DFT results

At the r²SCAN level, C-type Lu2O3 (temperature: 295) shows a r2SCAN BTE lattice thermal conductivity along c at 295 K of 14.09 W/m-K.